Simulation summary

When cesium sodium yttrium chloride [Fm-3m] is calculated with G0W0 with spin-orbit coupling, the computed bandgap energy is 8.40 eV.